At the r²SCAN level, CaCuGaGe2 (space group No. 119) shows an ε2 at 3 eV excluding the intraband (Drude) term of 17 and an ε2 at 5 eV excluding the intraband (Drude) term of 8.4.
At the r²SCAN level, Ba2TmReO6 (space group No. 225) shows an ε2 at 0.5 eV excluding the intraband (Drude) term of 0.78, an ε2 at 0.75 eV excluding the intraband (Drude) term of 0.19, an ε2 at 1 eV excluding the intraband (Drude) term of 0.05, an ε2 at 1.25 eV excluding the intraband (Drude) term of 0.00, an ε2 at 1.5 eV excluding the intraband (Drude) term of 0.00 and an ε2 at 2 eV excluding the intraband (Drude) term of 0.00.
According to r²SCAN, LaMgPdZn2 (space group No. 44) has an ε2 at 3 eV excluding the intraband (Drude) term of 8.4 and an ε2 at 5 eV excluding the intraband (Drude) term of 5.1.
According to r²SCAN, SrAgAl2 (space group No. 160) has an ε2 at 3 eV excluding the intraband (Drude) term of 11 and an ε2 at 5 eV excluding the intraband (Drude) term of 4.1.